DFT results

amorphous HfO2 with 6.7 OH/nm², reaction HfCl4 → HfCl3* + Cl* at a full inhibitor layer of phenylphosphonic acid (bound by PhPO3H2 + OH* → PC6H5O3* + H* + H2O; 3.3 per nm²), less one molecule per cell,, 1.19 nm² surface unit cell
functional: r2SCAN+rVV10
remark: one patch of a glass that a learned potential made
Hf–O distance of the forming or breaking bond in the activated complex: 3.09 angstrom
shorter of the two reacting Cl-Hf distances at the TS: 2.41 angstrom
longer forming-or-breaking Cl-Hf distance at the TS: 4.65 angstrom

bare Cu(111), reaction HfCp(OMe)3 → Hf(C5H5)(OMe)2* + OMe* (HfCp(OMe)3 = (cyclopentadienyl)trimethoxohafnium) at a full inhibitor layer of butanethiol (bound by BuSH → C4H9S* + ½ H2; 6.1 per nm²), less one molecule per cell,, 1.48 nm² cell
functional: r2SCAN+rVV10
remark: the inhibitors move aside, over an unknown barrier
Hf–O distance of the forming or breaking bond in the activated complex: 2.80 angstrom
O–Cu distance of the forming or breaking bond in the activated complex: 2.01 angstrom

hydroxylated w-ZnO(0001) with 5.6 bridging OH nm⁻², reaction HfCl4 → HfCl3* + Cl* at a full inhibitor layer of (dimethylamino)trimethylsilane (bound by SiMe3(NMe2) + H* → SiC3H9* + C2H7N; 2.8 per nm²), 1.44 nm² surface unit cell
functional: r2SCAN+rVV10
remark: the polar slab has an unscreened field
Hf–O distance of the forming or breaking bond in the activated complex: 3.04 angstrom
Cl–Zn distance of the forming or breaking bond in the activated complex: 2.95 angstrom
Hf–Cl distance of the forming or breaking bond in the activated complex: 2.41 angstrom
O–Zn distance of the forming or breaking bond in the activated complex: 2.10 angstrom